Calculated properties

COOH adsorbed on Ru(0001) already carrying 4.9 C2H5 adsorbates per square nanometre, surface cell area 1.02 nm² by rev-vdW-DF2 (remark: the layer has a lower arrangement that the search missed; the search may have missed a lower arrangement of the layer) → minimum adsorbate–surface O–Ru distance 2.19 angstrom, minimum adsorbate–surface C–Ru distance 2.03 angstrom, r_max(O–C), adsorbate-internal bonds 1.36 angstrom, d_O–H of the adsorbed species 0.98 angstrom